pristine (111) facet of Ni, ordered monolayer of the thiol C6H6S (R-SH → RS* + ½ H2, R = phenyl), 3.21 molecules/nm², 1 per cell; rev-vdW-DF2 (remark: this kind of calculation missed its lab check; such tilts were far too large; a ring has leant over, and binds through its carbons); cant angle of the chains from the surface normal: 67 °
pristine (111) facet of Al, ordered monolayer of the phosphonic acid C11H26NO3P (R-PO(OH)2 → RPO3H* + ½ H2, R = 11-aminoundecyl), 3.63 molecules/nm², 1 per cell; rev-vdW-DF2 (remark: this kind of calculation missed its lab check; such tilts were far too large); cant angle of the chains from the surface normal: 51 °
unmodified RuO₂ (110) surface, ordered monolayer of the alcohol C12H26O (R-OH → RO* + H*, R = dodecyl, H* on a surface anion), 2.55 molecules/nm², 1 per cell; rev-vdW-DF2 (remark: this kind of calculation missed its lab check; r2SCAN+rVV10's magnetism here may be an artefact; such tilts were far too large; without spin, though the layer may be magnetic); cant angle of the chains from the surface normal: 64 °
bare rutile SnO₂(110), ordered monolayer of the sulfonic acid C6H6O3S (R-SO3H → RSO3* + H*, R = phenyl, H* on a surface anion), 2.33 molecules/nm², 1 per cell; rev-vdW-DF2 (remark: this kind of calculation missed its lab check; sensitive to the slab's thickness; such tilts were far too large); cant angle of the chains from the surface normal: 60 °